DFT results

With DD-RSH-CAM, we obtain for a Ce-on-Al substitution in monoclinic ordered Sc0.125Al0.875N in No. 8 (ordered compound, not a random alloy, Wyckoff site 2a, 4 × N at d_avg = 1.91 Å) (remark: this charge state isn't settled) a dNN(Ce–N) at q = -1 of 2.28 angstrom and a displacement of Ce from the lattice site in charge state -1 of 0.17 angstrom.